GaMnPd₂ [No. 225] (at 5 GPa) was studied in r2SCAN, where its mean density of states in a window of roughly ±0.2 eV centred on E_F equals 0.423 states/eV per atom, its mean Fermi speed equals 7.745 10⁵ m/s, its degree of spin polarisation around E_F equals -18.93 % and its maximum spin magnetic moment on a single atom equals 4.064 μ_B.

HFeOSe [Pm] (-3% biaxial strain in the (010) plane) was studied in PBEsol, where its mean density of states in a window of roughly ±0.2 eV centred on E_F equals 0.481 states/eV per atom, its maximum spin magnetic moment on a single atom equals 2.730 μ_B, its elastic strain energy equals 6.350 meV/atom and its mean in-plane stress σ_∥ (positive = tensile) equals -2.678 GPa.

Within r2SCAN, AuPd₃Sn₆ [No. 166] is found to have a mean density of states in a window of roughly ±0.2 eV centred on E_F of 0.316 states/eV per atom.

Within LDA, P₂ScTa [No. 123] is found to have a mean density of states in a window of roughly ±0.2 eV centred on E_F of 0.497 states/eV per atom and a mean Fermi speed of 6.680 10⁵ m/s.

L12 Ir₃Zr [No. 221] (at 2 GPa) was studied in BEEF-vdW, where its mean density of states in a window of roughly ±0.2 eV centred on E_F equals 0.736 states/eV per atom, its mean Fermi speed equals 4.899 10⁵ m/s, its arithmetic mean of the Voigt and Reuss shear moduli equals 153.7 GPa, its E_Hill equals 386.9 GPa, its elastic stiffness constant C11 equals 404.6 GPa and its elastic stiffness constant C12 equals 198.8 GPa.

Within PBEsol, Co₃Nb₂Ru [No. 166] ((0001) in-plane biaxial strain of +3%) is found to have a mean density of states in a window of roughly ±0.2 eV centred on E_F of 1.620 states/eV per atom, an elastic strain energy of 30.77 meV/atom and a mean in-plane stress σ_∥ (positive = tensile) of 12.22 GPa.

N₄TiWZr₂ [No. 12] ((100) in-plane biaxial strain of -0.5%) was studied in r2SCAN, where its mean density of states in a window of roughly ±0.2 eV centred on E_F equals 0.279 states/eV per atom, its elastic strain energy equals 0.915 meV/atom and its mean in-plane stress σ_∥ (positive = tensile) equals -2.398 GPa.

LaPdCuZn [R3m] (-1% biaxial strain in the (0001) plane) was studied in r2SCAN, where its mean density of states in a window of roughly ±0.2 eV centred on E_F equals 0.584 states/eV per atom, its mean Fermi speed equals 5.158 10⁵ m/s, its elastic strain energy equals 1.687 meV/atom and its mean in-plane stress σ_∥ (positive = tensile) equals -1.305 GPa.

AlCo₂W [No. 225] (keeping the TaCo₂Al lattice) was studied in LDA, where its mean density of states in a window of roughly ±0.2 eV centred on E_F equals 1.150 states/eV per atom, its mean Fermi speed equals 2.099 10⁵ m/s, its degree of spin polarisation around E_F equals -47.81 % and its maximum spin magnetic moment on a single atom equals 0.691 μ_B.

AsCaHg [No. 194] was studied in vdW-DF2, where its mean density of states in a window of roughly ±0.2 eV centred on E_F equals 0.470 states/eV per atom.

Co₃NiV₂ [No. 5] was studied in TM, where its mean density of states in a window of roughly ±0.2 eV centred on E_F equals 1.250 states/eV per atom, its degree of spin polarisation around E_F equals -28.75 % and its maximum spin magnetic moment on a single atom equals 1.177 μ_B.

Within BEEF-vdW, Mn₄Ni₅Pt [No. 12] is found to have a mean density of states in a window of roughly ±0.2 eV centred on E_F of 0.615 states/eV per atom, a degree of spin polarisation around E_F of -3.44 % and a maximum spin magnetic moment on a single atom of 3.463 μ_B.

WC-type molybdenum phosphide (+2% biaxial strain parallel to (112̄0), zero out-of-plane strain) was studied in HSE06, where its mean density of states in a window of roughly ±0.2 eV centred on E_F equals 0.302 states/eV per atom, its mean Fermi speed equals 7.601 10⁵ m/s, its elastic strain energy equals 21.54 meV/atom and its mean in-plane stress σ_∥ (positive = tensile) equals 11.76 GPa.

CoNi₃Si₂ [No. 187] was studied in r2SCAN, where its mean density of states in a window of roughly ±0.2 eV centred on E_F equals 0.615 states/eV per atom.

vanadium dioxide [No. 225] was studied in PBEsol, where its mean density of states in a window of roughly ±0.2 eV centred on E_F equals 0.660 states/eV per atom, its mean Fermi speed equals 1.449 10⁵ m/s, its degree of spin polarisation around E_F equals 100 %, its arithmetic mean of the Voigt and Reuss shear moduli equals 114.7 GPa, its E_Hill equals 303.5 GPa and its elastic stiffness constant C11 equals 600.5 GPa.

Cu2RhBr6 [R-3] was studied in r²SCAN+D3(BJ), where its mean density of states in a window of roughly ±0.2 eV centred on E_F equals 0.781 states/eV per atom, its degree of spin polarisation around E_F equals -99.03 % and its maximum spin magnetic moment on a single atom equals 0.300 μ_B.